Computed values

When interstitial Al in alpha-Al$_{2}$O$_{3}$ [R-3c] (charge -2, spin 1/2, about C3 symmetry, nucleus: Al with 3 O at 1.80 Å and 1 Al at 2.25 Å, part of the defect, 2.42 Å from the atom with the most spin) is calculated with DD-PBE0 on HSE06 geometries (remark: the state is in doubt; the isotropic part lacks core polarization), the ²⁷Al Fermi contact coupling A$_{iso}$ is 428 MHz and the ²⁷Al anisotropic hyperfine constant b (A∥ = a + 2b) is 43.4 MHz.
We ran r²SCAN on HSE06 geometries on interstitial H in wurtzite AlN [P6$_{3}$mc] (charge 0, spin 1/2, about C3v symmetry, nucleus: Al with 4 N at 1.88 to 1.90 Å, 3.69 Å from the atom with the most spin, mean of 3 alike) (remark: this charge is never the stable one; the isotropic part lacks core polarization) and found that its ²⁷Al Fermi contact coupling A$_{iso}$ is 5.78 MHz and its ²⁷Al anisotropic hyperfine constant b (A∥ = a + 2b) is 0.62 MHz.